First-principles data

Task: estimate the PBEsol+DMFT result for H6 Lu1 Na1 Ru1 (F4̄3m) ([110], [001] shear strain component = +4.5%).
Answer: calculated E_g 2.8 eV